| formula | space group | case | functional | remark | result |
|---|---|---|---|---|---|
| amorphous multicomponent oxide with In, Ga and Zn cations in a mole ratio of 3:1:2 | - | Zn atom (bonded to 4 O; 2.43 Å from the defect) at interstitial H (charge +1; as a hydroxyl; nearest metals Zn at 2.4 Å, In at 2.7 Å, In at 2.7 Å, In at 2.7 Å and Ga at 3.4 Å) | HSE06 on r2SCAN geometries | such values missed their lab check; a learned potential made the glass; the sign means little, as η is near 1 | quadrupole coupling C_Q of ⁶⁷Zn -20.4 MHz |
| a-InGaZnO₄ | - | Zn atom (bonded to 4 O; 2.86 Å from the defect) at an O vacancy holding one H (charge -1; as H on metal; the missing O was bonded to 3 In and 1 Zn; nearest metals In at 2.1 Å, Zn at 2.3 Å, In at 2.5 Å, In at 2.8 Å and Ga at 3.0 Å) | DFT-r2SCAN | such values missed their lab check; a learned potential made the glass; it may ionize in a larger cell; metals trap two of the electrons, and in HSE06 such forms are almost never as stable as charge +1; includes a lasting rearrangement of the glass | quadrupole coupling C_Q of ⁶⁷Zn 18.1 MHz; field-gradient asymmetry η 0.79 |
| NH/Mo(321) | - | 1.11 nm² surface supercell | RPBE//rev-vdW-DF2 | - | mean formation energy per adsorbate (0.9 per nm², against NH3(g) and H2(g)) -0.90 eV; mean formation energy per adsorbate (3.6 per nm², against NH3(g) and H2(g)) -0.88 eV; mean formation energy per adsorbate (5.4 per nm², against NH3(g) and H2(g)) -0.80 eV; mean formation energy per adsorbate (7.2 per nm², against NH3(g) and H2(g)) -0.72 eV; mean formation energy per adsorbate (9.0 per nm², against NH3(g) and H2(g)) -0.69 eV; mean formation energy per adsorbate (10.8 per nm², against NH3(g) and H2(g)) -0.57 eV |
| amorphous Si₃N₄ surface with 4.3 NH₂ nm⁻² and 4.3 NH nm⁻² | - | reaction N-H* + PH3 → N-PH2* + H2, 1.16 nm² surface unit cell | r2SCAN+rVV10 | not checked against measurements; its edge-sharing tetrahedra may be unusually reactive; one patch of a glass that a learned potential made; the slab has a lower form | reaction energy (from the separated reactants to the adsorbed products) 0.23 eV; reaction energy (from the separated reactants to the separated products) 0.32 eV; desorption energy of the gaseous product 0.09 eV |
| the reactant complex of the gas-phase abstraction Ir(acac)(CO)2 + NH2 → Ir(CH3C(O)CHC(CH2)O)(CO)2 + NH3 | - | doublet; acac: acetylacetonate | PW6B95-D3(BJ)//ωB97X-D3(BJ) | not checked against measurements | enthalpy at 298 K relative to the separated reactants -10.8 kJ/mol |
| (2×1) reconstruction of clean Si(001) | - | band of the wag of PH2 bonded to Ge (one mode per cell) at the reacting site after the step PH3(g) → PH2* + H* (at the two atoms of one dimer (bare Ge and bare Ge)), 2.4 nm² supercell | DFT-PBEsol | the product may have lower forms | harmonic wavenumber 620 cm-1 |
| gas-phase reaction Si(CH3)3(OC(CH3)(CHC(CH3)(O))) → Si(CH3)3(OC(CH2)(CHC(CH3)(O))) + H | - | - | rev-vdW-DF2//PBE0-D3(BJ) | not checked against measurements | reaction enthalpy at 298 K 366.0 kJ/mol |
| Al–Cl bond scission of AlCl* to Al* + Cl* over Rh(211) | - | - | optB88-vdW//rev-vdW-DF2 | this method puts whole depositions too far uphill | reaction energy (each species adsorbed separately) -0.03 eV |
| amorphous multicomponent oxide with In, Ga and Zn cations in a mole ratio of 1:3:6 | - | Zn atom (neighbours O at 1.90, 1.93, 2.10 and 2.19 Å; nearest metal Zn at 2.66 Å; 3.9 Å from the defect) at interstitial H (charge +1; as a hydroxyl; nearest metals Zn at 2.5 Å, In at 2.5 Å, Zn at 2.8 Å, In at 2.8 Å and Zn at 2.8 Å) | r2SCAN ΔSCF | not checked against measurements; a learned potential made the glass; without the cell's charged background, about 0.2 eV higher per unit of positive charge | core-level Zn 2p binding-energy shift (relative to its element's mean in the defect-free film) 0.63 eV |
| indium zinc oxide (amorphous, 1 In per 3 Zn) | - | O atom (bonded to 1 In and 3 Zn; 3.33 Å from the defect) at an O vacancy holding one H (charge +1; as H on metal; the missing O was bonded to 4 Zn; nearest metals Zn at 1.7 Å, Zn at 2.0 Å, Zn at 2.4 Å, Zn at 2.6 Å and Zn at 3.4 Å) | LAK on r2SCAN geometries | such values missed their lab check; a learned potential made the glass; includes a lasting rearrangement of the glass | quadrupole coupling C_Q of ¹⁷O 2.51 MHz |
| oxygen vacancy in amorphous indium–gallium oxide (In:Ga atomic ratio 3:1) | - | site-averaged (6 sites), O site coordinated by 3 In + 1 Ga | DFT-HSE06 | a learned potential made the glass; not checked against measurements | lowest single-hop barrier (charge +2, the vacancy moves) 0.46 eV |
| Pca2₁ Hf₀.₅Zr₀.₅O₂ with 6.25% Y on cation sites, compensated by vacancies on 1.56% of O sites | - | Hf₁₅Zr₁₅Y₂O₆₃ SQS supercell, one configuration, matched to the polar phase's (001) plane at +3% biaxial strain, own lowest-energy orientation | r2SCAN+rVV10 | not checked against measurements | energy relative to the polar Pca21 film -25.0 meV per formula unit |
| gas-phase reaction TaCl4(NHEt) → TaCl4(NH2) + C2H4 | - | - | transition-state theory on CCSD(T)//PBE0-D3(BJ) | not checked against measurements | log10 of the high-pressure rate constant in s⁻¹ (200 °C) -16.8; log10 of the high-pressure rate constant in s⁻¹ (300 °C) -11.4; log10 of the high-pressure rate constant in s⁻¹ (400 °C) -7.6 |
| initially bare (100)-oriented MgO after a surface uptake of 8.5 × 10¹⁴ HCl/cm² | - | reaction HCl(g) → HCl(surface, split or whole), surface unit cell of 1.41 nm² | HSE06//r2SCAN+rVV10 | not checked against measurements; a rebuilt layer, which a real surface needn't reach | mean reaction energy (from zero up to this coverage) -1.13 eV; mean reaction energy (from 5.7 per nm² up to this coverage) -1.06 eV |
| α-cristobalite SiO₂(101) surface with 4.9 single silanol groups per nm² | - | C atom (in C4H10AlO4; bonded to 2 O and 2 C) of the adsorbed product of the step O-AlMe(OiPr)* + O3 → O-AlMe(OCMe2-OOOH)* (earlier: AlMe2(OiPr) monomer binds at O-H and loses Me as CH4), coverage = 0.61/nm2 | HSE06 ΔSCF on r2SCAN+rVV10 geometries | its lab check passed, but had no case like this; the product may have lower forms | core-level C 1s binding energy (from the vacuum level of the adsorbate-free surface, calibrated to one measured line) 293.43 eV |
| H₂O on O/Ir(111) at an O precoverage of 9.7 atoms/nm² | - | 1.03 nm² surface supercell | rev-vdW-DF2 | the layer rearranges into a higher form than its reference, and a lower one may exist; the search may have missed a lower arrangement of the layer | net Bader charge on the adsorbate 0.14 e; work function change on adsorption -0.59 eV; highest harmonic wavenumber of the adsorbate 3605 cm-1 |
| unmodified TiN (100) surface | - | ordered monolayer of the thiol C12H26S (R-SH → RS* + ½ H2, R = dodecyl), 3.74 molecules/nm², 1 per cell | rev-vdW-DF2 | this kind of calculation missed its lab check; such changes were mostly too negative | change in work function on coating 0.88 eV |
| m-HfO₂ (111) slab in vacuum (P21/c, 5 cation layers) | - | 49 Å² surface cell, 4 × (one O swapped for 2 F) on each of the top and bottom faces | PBEsol on r2SCAN+rVV10 geometries | not checked against measurements | surface energy (mean of both faces, relative to the crystal and free HF and H2O at 0 K) -0.64 J/m²; energy relative to the bulk monoclinic (P21/c) phase and free HF and H2O at 0 K -195.3 meV per cation; energy change from the bare film (per O replaced by 2 F, taking up HF and giving off H2O, negative if favorable) -1.551 eV; magnitude of the difference between its faces' vacuum levels 0.00 eV |
| electron-induced heterolytic cleavage CrCl₃ → CrCl₂⁺ + Cl⁻ in the gas phase | - | - | CCSD(T)//ωB97X-D3(BJ) | not checked against measurements; some of this molecule's thresholds have a large triples correction | thermochemical threshold energy at 0 K 9.06 eV |
| a-Ga₂O₃ | - | Ga atom (bonded to 5 O at 1.90 to 2.00 Å), defect-free, melt-quenched sample 3 | r2SCAN with semicore states | such values missed their lab check; a learned potential made the glass | quadrupole coupling C_Q of ⁷¹Ga 14.3 MHz |
| freestanding (100)-oriented tetragonal Hf₀.₅Zr₀.₅O₂ (P42/nmc) thin film with a thickness of 10 cation layers | - | indexed with a = 3.6 Å, b = 3.6 Å, c = 5.2 Å, alternating Hf/Zr layers, no adsorbates | PBEsol on r2SCAN+rVV10 geometries | not checked against measurements; it may have no barrier to the lower form; only metastable | surface energy (mean of both faces) 1.55 J/m²; energy relative to the bulk monoclinic (P21/c) phase 466.4 meV per cation; magnitude of the difference between its faces' vacuum levels 0.00 eV |
| the reaction Ta(CH3)2Cl2* → Ta(CH3)Cl2* + CH3* on Si-terminated TaSi2(10-12) | - | - | r2SCAN+rVV10//rev-vdW-DF2 | the same calculation in rev-vdW-DF2 missed its lab check; the surface itself rearranges; the saddle has no imaginary mode on a rigid slab; the saddle is mainly another motion than the bond's breaking | activation barrier from the adsorbed reactant 0.36 eV |
| gas-phase dissociation BHMe2⁺ → BHMe⁺ + CH3 | - | - | ωB97M-V//ωB97X-D3(BJ) | not checked against measurements | dissociation energy at 0 K 1.19 eV |
| CHCHCCHC(a) → CHCCHC(a) + CH(a) on the cobalt (0001) surface | - | - | optB88-vdW//rev-vdW-DF2 | the same calculation in rev-vdW-DF2 missed its lab check | activation barrier from the adsorbed reactant 1.21 eV |
| reaction Pt(MeCp)* + H* → Pt* + MeCpH* on Pt(111) | - | MeCpH: 1-methylcyclopentadiene | optB88-vdW//rev-vdW-DF2 | this method puts whole depositions too far uphill | reaction energy (each species adsorbed separately) 0.31 eV |
| Rh atom dissolved interstitially in amorphous HfO₂ | - | charge state +2, averaged over the lowest-energy site in each cell | DFT-r2SCAN | this method missed its lab check; a learned potential made the glass | distance from Rh to its nearest atom 2.00 Å |
| Al | Fm-3m | interstitial H at the 1/2⟨110⟩ edge dislocation, Burgers vector 1/2⟨110⟩, line along ⟨112⟩, glide plane (111), one defect per 9.8 Å of line | RPBE on PBEsol geometries | the same calculation in r2SCAN missed its lab check; may be wrong, to judge by measurements | binding energy to the dislocation (positive if they attract) 0.16 eV |
| Σ5 (210)[001] symmetric tilt grain boundary in fluorite CoSi2 | - | - | DFT-PBEsol | not checked against measurements; may include another fault beside the boundary; a lower structure may exist | work of separation 3.39 J/m² |
| zinc-blende SiGe | F-43m | B on Si's site, an ordered alloy, charge -1, atom: Si with 4 Ge at 2.40 to 2.43 Å, 3.8 Å from the defect | r2SCAN ΔSCF | such values missed their lab check; metastable, as the same atoms form a lower defect; one k-point can split like atoms by about 0.3 eV; the frozen core may make Si's shifts 10 to 20% too large | core-level Si 2p binding-energy shift (relative to the perfect crystal) -0.31 eV; initial-state part of the Si 2p shift (relative to the perfect crystal) -0.30 eV; final-state (screening) part of the Si 2p shift (relative to the perfect crystal) -0.01 eV |
| wet-etch reaction in which NH₃ in water breaks the Si-Si bond of silicon modeled as a Si(OH)₃-SiH₃ cluster | - | 3 additional explicit water molecules, 1 M etchant, associative mechanism | PBE0-D3(BJ)/SMD//B3LYP-D4 | this method missed its lab check | Gibbs energy of the product complex relative to the separated reactants (25 °C) -45.7 kJ/mol |
| wurtzite GaN | P6₃mc | Pt_Ga, charge 0, spin 3/2, about C3v symmetry, nucleus: Ga with 4 N at 1.93 to 1.95 Å, 3.2 Å from the atom with the most spin, mean of 3 alike | DFT-HSE06 | the isotropic part lacks core polarization | isotropic ⁶⁹Ga hyperfine coupling a -1.59 MHz; axial ⁶⁹Ga hyperfine coupling b (A∥ = a + 2b) 0.88 MHz |
| amorphous multicomponent oxide with In, Ga and Zn cations in a mole ratio of 2:2:1 | - | O atom (bonded to 1 In and 2 Ga at 1.86 to 2.11 Å), defect-free, melt-quenched sample 5 | LAK on r2SCAN geometries | such values missed their lab check; a learned potential made the glass | quadrupole coupling C_Q of ¹⁷O 4.09 MHz |